GeTaTe6 (C2/m) was studied in r2SCAN+rVV10, where its magnetic moment per atom equals 0.00 Bohr magnetons per atom.

The (010) surface of Ba7In3O2 (Cmmm) was studied in r2SCAN, where its surface energy σ equals 0.43 J m-2.

Interstitial Cl in Sc5TiN6 (C2/m) was studied in r2SCAN, where its ΔV_rel(Cl_i) equals 22.8 Å^3 and its net cell magnetic moment change ΔM for one added Cl atom equals 0.00 Bohr magnetons.

a (010)-oriented triclinic Ga7BiAg8Se8S8 surface (P1) was studied in r2SCAN, where its surface energy σ equals 0.30 J m-2.

Within the study of adsorption in HSE06 (starting from r2SCAN's structures), a (100)-oriented monoclinic sodium tetrachlorobismuthate surface (P2/c) is found to have an energy of adsorption of CO from the Heyd–Scuseria–Ernzerhof (HSE06) functional of -0.01 eV.

Within HSE06, cubic ordered Cd0.25Zn0.75Te (P-43m) is found to have a computed smallest direct gap of 2.04 eV.

Within HSE06, monoclinic ordered Ga0.75Al0.25N (Pm) is found to have a computed energy band gap of 3.73 eV. Experimentally, Ga0.75Al0.25N (alloy) has an optical gap of 4.2 eV (film, nanostructure, 10 K, approximate absorption edge, waveguide layer in GaN quantum dot heterostructure, photoluminescence excitation).

The (20-3) surface of La3SbO3 (C2/m) was studied in r2SCAN (remark: may be polar), where its surface energy σ equals 0.86 J m-2.

Within r2SCAN, SrNdCuS3 (Pnma) is found to have a mean atomic volume of 21.8 Å^3/atom.

Within r2SCAN, a V_N^0 center in orthorhombic AlIn2N3 (Cmc21) (N-rich) is found to have an E_f of 1.95 eV.

The (001) surface of Bi2O2Te (I4/mmm) was studied in r2SCAN+rVV10 (remark: may be polar), where its surface energy σ equals 1.17 J m-2.

Within r2SCAN+rVV10, against HSE06's band edges, a Cr_Sn center in tetragonal ordered Mg0.5Zn0.5SnAs2 (I-4) is found to have an acceptor transition level relative to the valence band maximum of 0.60 eV, an ionization energy of the deepest defect level, measured from the nearer band edge of 0.38 eV, a photon energy ħω_max at the maximum of the defect emission band of 0.44 eV and a classical capture barrier of 0.30 eV.

Within r2SCAN+rVV10, tetragonal ordered Hg0.5Cd0.5Se (P-4m2) is found to have a crystal elongation from the Wulff construction of 1.03.

A Zn_i center in rhombohedral MgB9N (R-3m) was studied in r2SCAN, where its single-atom zinc binding energy in the host equals -5.92 eV, its voltage on addition of one Zn atom equals -2.96 V, its ΔV_rel(Zn_i) equals 13.6 Å^3 and its net cell magnetic moment change ΔM for one added Zn atom equals 0.98 Bohr magnetons.

Within r2SCAN, L21 AlFeCo2 is found to have a mean atomic volume of 11.3 Å^3/atom.

Within r2SCANh, monoclinic MoSn7Zn8Cu16S32 (Cm) is found to have a D_calc of 4.59 g/cm³ and an energy relative to competing phases of 26 meV/atom.

Within r2SCAN+rVV10, Li3TeSe3Cl (R3m) is found to have a modulus of rigidity of 7 GPa and an elastic modulus of 18 GPa.

Y12Pd5In (Immm) was studied in r2SCAN, where its average vacancy-set energy equals 1.55 eV.

CaFeSi (P4/nmm) was studied in r2SCAN, where its D_calc equals 3.57 g/cm³, its energy relative to competing phases equals 50 meV/atom, its E_coh per atom equals 4.17 eV/atom and its N(EF) equals 0.09 per eV per atom.

a (103)-oriented tetragonal Co2HfB2 surface (I4/mmm) (no spin) was studied in r2SCAN, where its surface energy σ equals 2.87 J m-2.

Within r2SCAN, MgAl6O10 (Cm) is found to have a modulus of rigidity of 112 GPa and an elastic modulus of 286 GPa.

hexagonal NbInS2 (P-6m2) was studied in r2SCAN, where its magnetic moment per atom equals 0.00 Bohr magnetons per atom.

A neutral Te vacancy in Bi4Te3Se3 (R3m) (Te-rich) was studied in r2SCAN+rVV10, where its E_f equals 1.77 eV.

Within r2SCAN, ScCrC2 (P63/mmc) is found to have a modulus of rigidity of 140 GPa and an elastic modulus of 337 GPa.